HfTiS2Se2 [P3m1] by LDA → E_form -1.38 eV per atom
hexagonal MoPd5 [P-62m] by EAM (force field) (remark: without LO-TO splitting) → ω_max(Γ) 198 cm-1